Within r2SCAN+rVV10, the etch step (*Si)2(*SiH)SiH + H2(g) → (*Si)2SiH2 + *SiH2 (H2 breaking the Si-Si dimer bond) on Si(100)-(2×1), with one H on each dimer atom (1.18 nm² cell) (remark: not checked against measurements) is found to have an adsorption energy before reaction (negative if bound) of -0.03 eV and a reaction energy (from the separated reactants to the product) of -0.21 eV.